## diamond (carbon), complex formed by substitutional Be and substitutional B (Be_C–B_C), charge state -1
r²SCAN results
remark: such values missed their lab check; one k-point can split like atoms by about 0.3 eV
initial-state C 1s binding-energy shift from the perfect crystal (mean over 3 atoms 2.0 Å from the defect's centre, the lower in value of 2 sorts there): -2.90 eV
initial-state C 1s binding-energy shift from the perfect crystal (mean over 3 atoms 2.0 Å from the defect's centre, the higher in value of 2 sorts there): -1.64 eV
initial-state C 1s binding-energy shift from the perfect crystal (mean over 2 atoms 2.7 Å from the defect's centre, the lower in value of 2 sorts there): -1.05 eV
initial-state C 1s binding-energy shift from the perfect crystal (mean over 2 atoms 2.7 Å from the defect's centre, the higher in value of 2 sorts there): -0.85 eV
initial-state C 1s binding-energy shift from the perfect crystal (mean over 3 atoms 3.1 Å from the defect's centre): -0.70 eV
initial-state C 1s binding-energy shift from the perfect crystal (mean over 3 atoms 3.2 Å from the defect's centre): -0.42 eV

## aqueous-phase B–O bond scission by H2O, assisted by HF, in the B(OH)₂–OSi(OH)₃ cluster model of borosilicate glass, 3 added explicit waters, c(etchant) = 1 mol/L, along the associative path
LC-ωPBE-D3(BJ)/SMD//B3LYP-D4 results
remark: this method missed its lab check
Gibbs energy of the intermediate relative to the separated reactants (adduct, 25 °C): 37.1 kJ/mol

## adsorbate-free β-Si₃N₄(0001), surface Si atom (bonded to H and 3 N; 0.2 Å below the adsorbate-free surface's top heavy atom; Si-N 1.64 to 1.79 Å; one of 2 alike) beside reacted trisilylamine (split into H6NSi3 (on N and Si) and 3 × H (on Si)), surface concentration Γ = 0.67 nm⁻²
r²SCAN+rVV10 results
remark: the surface is metastable, as it has a lower form; other products may be lower
bond length Si-H: 1.48 Å

## substitutional N on a threefold-coordinated Ge site with three Ge neighbors near the GeO₂/Ge(001) interface, 1.4 Å on the germanium side of interface no. 2
r²SCAN results
remark: one site in one model; shallow levels aren't counted
stable charge with the Fermi level at the VBM of Ge: 0.00 e
stable charge with the Fermi level at the CBM of Ge: -2 e

## amorphous form of InGaZnO₄, Ga atom (bonded to 4 O; to 5 O without the defect; 2.02 Å from the defect) at an O vacancy with one H 2.3 Å away (charge +1; as H on metal; the missing O was bonded to 1 In, 1 Ga and 2 Zn; the metals nearest to the vacant site are Ga at 2.0 Å, Zn at 2.2 Å, Zn at 2.4 Å, In at 3.0 Å and Ga at 3.1 Å)
HSE06 on r²SCAN geometries results
remark: such values missed their lab check; a learned potential made the glass
quadrupole coupling C_Q of ⁷¹Ga: 33.6 MHz

## Ti at the Σ3 (111)[11̄0] STGB of W (bcc), occupying W lattice sites, 5.75 solutes per nm²
r²SCAN + Landauer transport results
remark: this method missed its lab check on pure metals' clean boundaries; the solute hardly binds there; the solute's site lies off the boundary plane; the functionals differ widely on the added resistance; may not be converged
specific resistance added to the clean boundary's: 0.13 fΩ m²
specific resistance: 1.60 fΩ m²
mean electron reflection probability: 57.5 %
Landauer conductance per area: 0.3590 ×10¹⁵ S/m²

## a-InGaZnO (In:Ga:Zn = 1:4:1), 22 non-hydroxyl O atoms (those within 4 Å of the defect) at an O vacancy holding two H (charge +2; as one H on metal and a hydroxyl; the missing O was bonded to 2 Ga and 1 Zn; nearest metals Ga at 1.9 Å, Ga at 2.2 Å, Zn at 2.6 Å, Ga at 3.0 Å and Ga at 3.6 Å)
r²SCAN results
remark: not checked against measurements; a learned potential made the glass; without the cell's charged background, about 0.2 eV higher per unit of positive charge
mean initial-state O 1s binding-energy shift (relative to the same atoms without the defect): 0.21 eV

## a-InGaZnO (In:Ga:Zn = 4:2:3), In atom (with a share of the trapped electrons; neighbours O at 2.15, 2.17, 2.18, 2.22 and 2.38 Å; nearest metal In at 3.16 Å; 1.99 Å from the defect) at an O vacancy holding one H (charge -1; as H on metal; the missing O was bonded to 3 In and 1 Zn; nearest metals In at 2.0 Å, In at 2.0 Å, Zn at 2.3 Å, In at 2.7 Å and Zn at 3.2 Å)
HSE06 on r²SCAN geometries results
remark: such values missed their lab check, which had only other elements; a learned potential made the glass; it may ionize in a larger cell; metals trap two of the electrons, and in HSE06 such forms are almost never as stable as charge +1
quadrupole coupling C_Q of ¹¹⁵In: 180 MHz
field-gradient asymmetry η: 0.40

## a-InGaZnO (In:Ga:Zn = 4:1:1), O atom (bonded to 3 In; 2.45 Å from the defect) at an O vacancy holding one H (charge -1; as H on metal; the missing O was bonded to 3 In; nearest metals In at 1.4 Å, In at 2.2 Å, In at 2.6 Å, In at 3.6 Å and Ga at 3.8 Å)
LAK on r²SCAN geometries results
remark: such values missed their lab check; a learned potential made the glass; metals trap two of the electrons, and in HSE06 such forms are almost never as stable as charge +1; includes a lasting rearrangement of the glass
quadrupole coupling C_Q of ¹⁷O: 3.36 MHz

## boundary diffusion of Co in hcp Ru along the (112̄2)[11̄00] symmetric tilt boundary
RPBE results
remark: the same calculation in r2SCAN missed its lab check
activation energy including any defect formation (along [1-100]): 3.95 eV
activation energy including any defect formation (along [11-2-3]): 3.32 eV
activation energy in the easiest direction minus the bulk's: -1.26 eV
activation energy in the easiest direction minus the bulk's, plus the segregation energy: -1.36 eV

## C replacing O, plus added F, near the interface of an amorphous Al₂O₃ layer on amorphous InGaZnO₄, z = 2.8 Å into amorphous InGaZnO₄, with z = 0 at interface 1
r²SCAN results
remark: one site in one model; shallow levels aren't counted; includes a wider rearrangement of the stack
stable charge across the gap of amorphous InGaZnO4: 5 e

## Pt_2 cluster on monolayer MoTe₂, lowest-energy structure found, unreacted with the surface
HSE06+D3(BJ)//r²SCAN+rVV10 results
remark: the same calculation in r2SCAN+rVV10 missed its lab check
binding energy per atom against isolated adatoms (positive if bound): -0.02 eV
energy to detach one atom as an isolated adatom: -0.04 eV
binding energy per atom against free atoms (positive if bound): 3.61 eV

## hexagonal lanthanum sesquioxide in No. 164, substitutional Al on the La site (Al_La)
HSE06 results
highest stable charge: 3 e
lowest stable charge: -1 e

## bare Ta(110), ordered monolayer of the carboxylic acid C12H24O3 (R-COOH → RCOO* + ½ H2, R = 11-hydroxyundecyl)
rev-vdW-DF2 results
remark: not checked against measurements; a small difference, which magnifies errors; at one density or more, a carboxylate has bent over, and binds through its carbon too
reaction energy per added molecule (on going from 3.72 to 4.35 per nm², negative if favourable): -3.1 eV
reaction energy per added molecule (on going from 4.35 to 5.21 per nm², negative if favourable): -3.4 eV

## gaseous BiI3, name: bismuth triiodide
binary-encounter-Bethe (BEB) theory on G0W0 levels//ωB97X-D3(BJ) results
remark: this method missed its lab check
peak total electron-impact ionization cross section: 22.2 Å²

## rutile SnO₂ in P4₂/mnm, No. 136, rhenium-for-tin substitution, charge +2, spin 1/2, about D2h symmetry, nucleus: O with 3 Sn at 2.06 to 2.07 Å, 3.61 Å from the atom with the most spin, mean of 4 alike
PBEsol on HSE06 geometries results
isotropic ¹⁷O hyperfine coupling a: -0.46 MHz
axial ¹⁷O hyperfine coupling b (A∥ = a + 2b): -0.34 MHz
quadrupole coupling eQVzz/h of ¹⁷O: 6.61 MHz
net spin on the atom (in its Voronoi cell): 0.001 electrons